harmonic transition-state theory on r2SCAN+rVV10//rev-vdW-DF2 gives the reaction Ru(cymene)(chd)* → Ru(cyclo[C(C(CH3)2)CHCHC(CH3)CHCH])(chd)* + H* on Ru(0001) precovered with 7.5 O per nm² (1.59 nm² cell, chd: 1,3-cyclohexadiene, cymene: p-cymene) (remark: the same calculation in rev-vdW-DF2 missed its lab check on clean surfaces' barriers; any barrier to entering the layer is left out; may be too fast, as any rise to the separated fragments isn't counted) a log10 of the reactive sticking coefficient at 300 °C, neglecting site blocking by the layer of 0.0. harmonic transition-state theory on RPBE//rev-vdW-DF2 gives the reaction CH3OH* → CH3* + OH* on Ir(211) precovered with 12.8 F per nm² (1.09 nm² cell) (remark: the barrier may be far too high, as the path may not begin at the reactant's lowest pose; any barrier to entering the layer is left out) a log10 of the reactive sticking coefficient at 300 °C, neglecting site blocking by the layer of -15.1. harmonic transition-state theory on optB88-vdW//rev-vdW-DF2 gives the reaction Rh(EtCp)(chd)* → Rh(cyclo[CH2CHCHCHCHCH])(EtCp)* + H* on Rh(111) precovered with 10.2 H per nm² (1.57 nm² cell, chd: 1,3-cyclohexadiene) (remark: the same calculation in rev-vdW-DF2 missed its lab check on clean surfaces' barriers; any barrier to entering the layer is left out; may be too fast, as any rise to the separated fragments isn't counted) a log10 of the reactive sticking coefficient at 300 °C, neglecting site blocking by the layer of 0.0.